| Formula | Symmetry | Functional | Result |
|---|---|---|---|
| NaBa2OsO6 | Fm-3m | r2SCAN meta-GGA | calculated density 6.84 g cm⁻³; energy relative to the most stable decomposition products -100 meV atom⁻¹; cohesion energy 5.24 eV/atom; density of states at the Fermi level 0.38 per eV per atom |
| CaMg2TeO6 | R3 | r2SCAN meta-GGA | calculated density 4.60 g cm⁻³; energy relative to the most stable decomposition products 66 meV atom⁻¹; cohesion energy 4.86 eV/atom |
| HfRhGe | P-62m | r2SCAN meta-GGA | calculated density 12.02 g cm⁻³; energy relative to the most stable decomposition products 9 meV atom⁻¹; cohesion energy 6.15 eV/atom; density of states at the Fermi level 0.56 per eV per atom |
| SrLaNiO4 | Cmmm | r2SCAN+U | calculated density 6.35 g cm⁻³; energy relative to the most stable decomposition products -15 meV atom⁻¹ |